Simulation summary

compound  case  theory  E_vac − EF [eV]
NbS2  sheet, two layers, parallel, S over a deeper S  PBE+D2  5.38
TaS2  sheet, two layers, parallel, S over Ta  r2SCAN+rVV10  5.15